Computed values

HSE06 predicts that TaFeGe (P6_3mc) has a density of states N(E) averaged over approximately EF ± 0.2 eV of 0.300 states/eV per atom, a spin polarization ratio near the Fermi energy of -16.34 % and a largest atomic spin magnetic moment of 2.471 μB.
r²SCAN predicts that the (10-10) surface of Zr3CuAl3Si2 (P-62m) (11.6 Å film) has a density of states N(E) averaged over approximately EF ± 0.2 eV of 0.507 states/eV per atom.
HSEsol gives the (010) surface of La6CuSe5 (C2/m) (19.1 Å film) a density of states N(E) averaged over approximately EF ± 0.2 eV of 0.442 states/eV per atom.
r2SCAN+D3(BJ) gives Mg4IrRh3 (R-3m) a density of states N(E) averaged over approximately EF ± 0.2 eV of 0.593 states/eV per atom.